Calculated properties

Sn3HgSeTe3 (space group Amm2) by LDA -> energy of formation -0.30 eV per atom
MoPt2-type VPt2 (space group Immm), (001) surface, 16.8 Å film by PET-MAD-S 1.6 (machine-learned potential) -> surface energy 2.15 J/m²
D022 VAl$_{3}$ (space group I4/mmm), (1 0 0) facet, film thickness 9.4 Å by r²SCAN -> density of states within about 0.2 eV of the Fermi level 0.557 states/eV per atom
Mo2CB (space group R-3m), neutral C interstitial, 28-atom cell, from the pure elements by PET-OMat-S (machine-learned potential) -> defect formation energy 1.41 eV